Co at the [1-100](11-24) STGB in hcp Ru (tilt axis [1-100], boundary plane (11-24)) (solute at the Ru site with the most free volume, 1 atom per 0.65 nm²) was studied in r2SCAN meta-GGA (remark: this method missed its lab check), where its energy change on moving the solute from a substitutional site in bulk Ru to the segregation site equals -0.20 eV.